DFT results

HSE06 hybrid DFT gives a La$_{3}$CoO$_{6}$(110) slab (Cmc2$_{1}$) (terminated by O over La, O and Co, from the bulk band edges) an electron affinity of 1.89 eV.